We ran transition-state theory on r2SCAN+rVV10 with PBEsol's prefactor on an isolated manganese adatom on the (111) surface of rhodium subjected to 1.5% tensile biaxial strain (remark: not checked against measurements; the slab's magnetism may be an artefact; only a scale, as the barrier is under 3 kT) and found that its k_hop per path along the easiest direction (T = 250 °C) is 1.5e+11 s⁻¹ and its k_hop per path along the easiest direction (T = 400 °C) is 2.8e+11 s⁻¹.
We ran transition-state theory on RPBE with PBEsol's prefactor on a single B adatom on Hf(0001) (remark: the same calculation in r2SCAN+rVV10 missed its lab check on barriers; the slab's magnetism may be an artefact) and found that its k_hop per path along the easiest direction (T = 25 °C) is 490 s⁻¹, its k_hop per path along the easiest direction (T = 100 °C) is 59000 s⁻¹, its k_hop per path along the easiest direction (T = 250 °C) is 1.4e+07 s⁻¹ and its k_hop per path along the easiest direction (T = 400 °C) is 3e+08 s⁻¹.
We ran transition-state theory on RPBE with r2SCAN+rVV10's prefactor on an isolated aluminum adatom on the (110) surface of copper subjected to 1.5% tensile biaxial strain (remark: not checked against measurements) and found that its k_hop per path along the easiest direction (T = 25 °C) is 2e+09 s⁻¹, its k_hop per path along the easiest direction (T = 100 °C) is 8.8e+09 s⁻¹, its k_hop per path along the easiest direction (T = 250 °C) is 4.8e+10 s⁻¹ and its k_hop per path along the easiest direction (T = 400 °C) is 1.2e+11 s⁻¹.
We ran transition-state theory on PBEsol with r2SCAN+rVV10's prefactor on a single platinum adatom supported on monolayer HfSe2 in the 1T phase (remark: the same calculation in r2SCAN+rVV10 missed its lab check on barriers) and found that its k_hop per path along the easiest direction (T = 25 °C) is 35 s⁻¹, its k_hop per path along the easiest direction (T = 100 °C) is 5100 s⁻¹, its k_hop per path along the easiest direction (T = 250 °C) is 1.5e+06 s⁻¹ and its k_hop per path along the easiest direction (T = 400 °C) is 3.6e+07 s⁻¹.
When one adsorbed Mg atom on an Pt(111) substrate is calculated with transition-state theory on RPBE with r2SCAN+rVV10's prefactor (remark: the same calculation in r2SCAN+rVV10 missed its lab check on barriers; only a scale, as the barrier is under 3 kT), the k_hop per path along the easiest direction (T = 250 °C) is 2.1e+11 s⁻¹ and the k_hop per path along the easiest direction (T = 400 °C) is 4e+11 s⁻¹.
When a single Y adatom on the adsorbate-free Ti-terminated TiN(111) face is calculated with transition-state theory on rev-vdW-DF2 (remark: the same calculation in r2SCAN+rVV10 missed its lab check on barriers; the program warned about an electronic state; only a scale, as the barrier is under 3 kT), the k_hop per path along the easiest direction (T = 25 °C) is 9.5e+10 s⁻¹, the k_hop per path along the easiest direction (T = 100 °C) is 1.5e+11 s⁻¹, the k_hop per path along the easiest direction (T = 250 °C) is 2.6e+11 s⁻¹ and the k_hop per path along the easiest direction (T = 400 °C) is 3.5e+11 s⁻¹.
We ran transition-state theory on r2SCAN+rVV10 on a single indium atom on the ruthenium (0001) surface covered by a full monolayer of hydrogen at fcc hollow sites (remark: this method missed its lab check on barriers; only a scale, as the barrier is under 3 kT) and found that its k_hop per path along the easiest direction (T = 100 °C) is 1e+11 s⁻¹, its k_hop per path along the easiest direction (T = 250 °C) is 2e+11 s⁻¹ and its k_hop per path along the easiest direction (T = 400 °C) is 3e+11 s⁻¹.
We ran transition-state theory on r2SCAN+rVV10 on one adsorbed P atom on an Al(100) substrate (remark: this method missed its lab check on barriers) and found that its k_hop per path along the easiest direction (T = 25 °C) is 7.1e-05 s⁻¹, its k_hop per path along the easiest direction (T = 100 °C) is 0.16 s⁻¹, its k_hop per path along the easiest direction (T = 250 °C) is 1100 s⁻¹ and its k_hop per path along the easiest direction (T = 400 °C) is 150000 s⁻¹.